Task: estimate the r²SCAN result for Y6MgSi2S14 (P3).
Answer: volume 20.8 A^3/atom

Task: estimate the r²SCAN+rVV10 result for ScCrGe2 (Pbam).
Answer: ΔE_f -0.54 eV/atom

Q: What does RPBE give for a (114)-oriented Mn₃Co₄Ge surface (I4/mmm)?
A: The energy of oxygen adsorption with the revised Perdew–Burke–Ernzerhof (RPBE) functional is -0.859 eV.

Q: What does r²SCAN+rVV10 give for a (110)-oriented chalcopyrite CuGaS₂ surface?
A: The ionisation energy is 5.52 eV.

Task: estimate the r²SCAN, harmonic result for ScSe₂ (C2/m).
Answer: minimum optical phonon frequency at q = 0 (r2SCAN, imaginary given as negative) 80 cm-1, highest Γ-point phonon frequency without LO-TO splitting (r2SCAN) 293 cm-1, lowest cell-doubling phonon frequency (r2SCAN, negative if imaginary) 48 cm-1, frequency of the most unstable phonon mode from r2SCAN (negative, or 0 if all modes are stable) 0 cm-1, ω_max (r2SCAN) 297 cm-1 and ⟨ω_ph⟩ (r2SCAN) 162 cm-1

Q: What does r²SCAN+rVV10 give for the (001) surface of Ga7SbP8Se32 (I222)?
A: The surface formation energy is 0.17 J m⁻².

Q: What does the study of adsorption in HSE06 (starting from r²SCAN+rVV10's structures) give for the (010) surface of AgAsSe3F6 (C2/m)?
A: The CO adsorption energy (HSE06) is 0.00 eV.

Task: estimate the r²SCAN result for ScPd7Ge2 (I4/mmm).
Answer: incompressibility 158 GPa

Task: estimate the r²SCAN result for the As interstitial in Sr₂RhO₃ (Immm) (remark: may include the filling of a band, with the framework broken).
Answer: binding energy E_b of one inserted As atom -3.16 eV

Q: What does r²SCAN+rVV10 give for ZnFeSi₂O₆ (C2/c)?
A: The ρ is 4.14 g/cm^3, the energy above the convex hull of competing phases is 47 meV/atom and the cohesive energy E_c is 5.73 eV/atom.

Task: estimate the r²SCAN+rVV10 result for Tl2Cu2GeSe4 (Fmm2).
Answer: calculated band gap 0.23 eV

Task: estimate the r²SCAN result for a (010)-oriented CoAl₄ surface (Imma) (non-spin-polarized).
Answer: surface formation energy 1.46 J m⁻²

Task: estimate the r²SCAN result for a (001)-oriented CaAl₂Ge₂ surface (I4/mmm).
Answer: work function 2.60 eV

Task: estimate the GGA-PBEsol result for Mn₆Si₂B (P6̄2m).
Answer: shear modulus 116 GPa and modulus of elasticity 289 GPa

Q: What does RPBE give for the (010) surface of Mn3As (Cmcm) (remark: relaxed again to a volume 10% smaller than its try's)?
A: The energy of oxygen adsorption with the revised Perdew–Burke–Ernzerhof (RPBE) functional is 1.01 eV, the energy of nitrogen adsorption with the revised Perdew–Burke–Ernzerhof (RPBE) functional is 1.38 eV and the RPBE adsorption energy difference E_ads(N) − E_ads(O) is 0.365 eV.

Task: estimate the r²SCAN result for a (311̄)-oriented Fe₃Ir₂ surface (C2/m).
Answer: surface formation energy 2.36 J m⁻²

Q: What does the study of adsorption in HSE06 (starting from r²SCAN+rVV10's structures) give for the (001) surface of stibnite Sb2S3 (Pnma) (slab: large)?
A: The CO adsorption energy (HSE06) is -0.05 eV.

Task: estimate the r²SCAN result for BaHfF₆ (Cmme).
Answer: ΔE_f -4.18 eV/atom

Q: What does r²SCAN give for the (111) surface of V5Ge3 (I4/mcm)?
A: The work function is 4.32 eV.

Q: What does HSE give for Li2TcF6 (P-31m)?
A: The calculated band gap is 4.48 eV.

Task: estimate the r²SCAN result for a neutral In vacancy in BiInS₂ (P1̄).
Answer: total magnetic moment difference (cell with one vacancy minus perfect cell) 0.00 Bohr magnetons

Task: estimate the r²SCANh result for Cu12TaO4(PO4)3 (P3m1).
Answer: ΔE_f -1.33 eV/atom

Q: What does r²SCAN give for the (001) face of GeVO(PO₄) (P1̄)?
A: The surface formation energy is 0.62 J m⁻².

Task: estimate the RPBE result for a (102̄)-oriented Pd₅Se₄ surface (P2₁/c).
Answer: energy of hydrogen adsorption with the revised Perdew–Burke–Ernzerhof (RPBE) functional 0.10 eV, adsorption energy of OH calculated with the RPBE functional 1.04 eV and RPBE adsorption energy of H relative to that of OH -0.94 eV